DFT results

ordered Ga₀.₅Al₁.₅BN₃ (P3m1, #156), P = 12 GPa
functional: HSE06@PBE
computed minimum direct band gap: 5.368 eV

OsSi (Pm-3m), +3% shear strain between [110] and [001]
functional: MACE-MPA-0 (machine-learned potential)
remark: without LO-TO splitting
highest optical phonon frequency at Γ: 235 1/cm